Simulation summary

formula	space group	theory	magnetic moment per atom [Bohr magnetons per atom]
Na2Fe2OS2	I4/mmm	WC	1.1
MnAgAu2S4	I-42m	hybrid DFT (HSE06)	0.2